Calculated properties

At the DFT-r2SCAN level, Y$_{2}$B$_{3}$ [Cmcm, No. 63] shows a net transport spin polarization along the majority-spin direction of 0.00 %, a smallest principal plasma frequency of 2.25 eV, a maximum directional plasma frequency ω$_{p}$,max of 4.58 eV, a ρλ product of 20.5 10⁻¹⁶ Ω m², a ρλ along the best axis of 11.4 10⁻¹⁶ Ω m² and a ρλ figure of merit along the least favorable axis of 43.6 10⁻¹⁶ Ω m².
According to DFT-r2SCAN, Cr$_{3}$GaC$_{2}$ [P6$_{3}$/mmc, No. 194] has a net transport spin polarization along the majority-spin direction of 41 %, a smallest principal plasma frequency of 2.42 eV, a maximum directional plasma frequency ω$_{p}$,max of 3.66 eV, a ρλ product of 15.9 10⁻¹⁶ Ω m², a ρλ along the best axis of 12.8 10⁻¹⁶ Ω m² and a ρλ figure of merit along the least favorable axis of 30.4 10⁻¹⁶ Ω m².
At the r2SCAN+rVV10 level, Rh$_{3}$Pb$_{2}$S$_{2}$ [C2/m, No. 12] shows a net transport spin polarization along the majority-spin direction of 0.00 %, an rms group velocity of electrons at the Fermi energy of 3.11 10⁵ m/s, a smallest principal plasma frequency of 1.76 eV, a ρλ product of 33.6 10⁻¹⁶ Ω m², a ρλ along the best axis of 25.3 10⁻¹⁶ Ω m² and a ρλ figure of merit along the least favorable axis of 53.2 10⁻¹⁶ Ω m².
According to DFT-r2SCAN, CaPd2Si [Pnma] has a net transport spin polarization along the majority-spin direction of 0.00 %, a smallest principal plasma frequency of 3.34 eV, a maximum directional plasma frequency ω$_{p}$,max of 4.28 eV, a ρλ product of 18.9 10⁻¹⁶ Ω m², a ρλ along the best axis of 14.7 10⁻¹⁶ Ω m² and a ρλ figure of merit along the least favorable axis of 23.6 10⁻¹⁶ Ω m².
At the r2SCAN+rVV10 level, La5Bi4Te [Immm] shows a net transport spin polarization along the majority-spin direction of 0.00 %, an rms group velocity of electrons at the Fermi energy of 5.71 10⁵ m/s, a smallest principal plasma frequency of 2.47 eV, a ρλ product of 42.5 10⁻¹⁶ Ω m², a ρλ along the best axis of 39.4 10⁻¹⁶ Ω m² and a ρλ figure of merit along the least favorable axis of 47.3 10⁻¹⁶ Ω m².
At the DFT-r2SCAN level, BaNb$_{4}$O$_{6}$ [P4/mmm, No. 123] shows a net transport spin polarization along the majority-spin direction of 0.00 %, a smallest principal plasma frequency of 2.89 eV, a maximum directional plasma frequency ω$_{p}$,max of 3.37 eV, a ρλ product of 24.6 10⁻¹⁶ Ω m², a ρλ along the best axis of 23.8 10⁻¹⁶ Ω m² and a ρλ figure of merit along the least favorable axis of 26.3 10⁻¹⁶ Ω m².
According to DFT-r2SCAN, Sr$_{3}$Au [Cmcm, No. 63] has a net transport spin polarization along the majority-spin direction of 0.00 %, a smallest principal plasma frequency of 2.48 eV, a maximum directional plasma frequency ω$_{p}$,max of 3.28 eV, a ρλ product of 22.5 10⁻¹⁶ Ω m², a ρλ along the best axis of 18.9 10⁻¹⁶ Ω m² and a ρλ figure of merit along the least favorable axis of 32.3 10⁻¹⁶ Ω m².
At the DFT-r2SCAN level, Th$_{2}$Sb$_{3}$Se [P4mm, No. 99] shows a net transport spin polarization along the majority-spin direction of 0.00 %, a smallest principal plasma frequency of 0.88 eV, a maximum directional plasma frequency ω$_{p}$,max of 5.58 eV, a ρλ product of 25.0 10⁻¹⁶ Ω m², a ρλ along the best axis of 17.1 10⁻¹⁶ Ω m² and a ρλ figure of merit along the least favorable axis of 328.1 10⁻¹⁶ Ω m².
At the DFT-r2SCAN level, NaMgAu [Pnma, No. 62] shows a net transport spin polarization along the majority-spin direction of 0.00 %, a smallest principal plasma frequency of 4.99 eV, a maximum directional plasma frequency ω$_{p}$,max of 5.12 eV, a ρλ product of 16.7 10⁻¹⁶ Ω m², a ρλ along the best axis of 15.4 10⁻¹⁶ Ω m² and a ρλ figure of merit along the least favorable axis of 17.7 10⁻¹⁶ Ω m².
According to DFT-r2SCAN, Au$_{5}$ZnGa [Cmcm, No. 63] has a net transport spin polarization along the majority-spin direction of 0.00 %, a smallest principal plasma frequency of 6.14 eV, a maximum directional plasma frequency ω$_{p}$,max of 7.05 eV, a ρλ product of 12.6 10⁻¹⁶ Ω m², a ρλ along the best axis of 10.7 10⁻¹⁶ Ω m² and a ρλ figure of merit along the least favorable axis of 13.9 10⁻¹⁶ Ω m².
At the DFT-r2SCAN level, MoAlSi [P3212] shows a net transport spin polarization along the majority-spin direction of 0.00 %, a smallest principal plasma frequency of 2.43 eV, a maximum directional plasma frequency ω$_{p}$,max of 3.84 eV, a ρλ product of 18.0 10⁻¹⁶ Ω m², a ρλ along the best axis of 11.9 10⁻¹⁶ Ω m² and a ρλ figure of merit along the least favorable axis of 24.3 10⁻¹⁶ Ω m².
According to r2SCAN+rVV10, CaTi$_{2}$O$_{4}$ [Cmcm, No. 63] has a net transport spin polarization along the majority-spin direction of 0.00 %, an rms group velocity of electrons at the Fermi energy of 2.06 10⁵ m/s, a smallest principal plasma frequency of 1.00 eV, a ρλ product of 28.1 10⁻¹⁶ Ω m², a ρλ along the best axis of 17.6 10⁻¹⁶ Ω m² and a ρλ figure of merit along the least favorable axis of 75.5 10⁻¹⁶ Ω m².